Task: estimate the optB88-vdW result for Mg3PtGa3Ge2 [P-62m].
Answer: calculated energy gap 0.00 eV

Q: What does HSE06+D3 give for O [P3_221]?
A: The lowest Γ-point phonon frequency excluding acoustic modes (imaginary reported as negative) is 23.43 1/cm.